DFT results

Within RPBE-D3//r²SCAN+rVV10, SiH(NMe2)3 adsorbed on amorphous HfO2 with 6.7 F per nm² (coverage 0.84 per nm², intact) (remark: not checked against measurements; one small patch, and a learned potential made the glass; the surface is metastable, as it has a lower form) is found to have an adsorption energy (negative if bound) of -1.63 eV.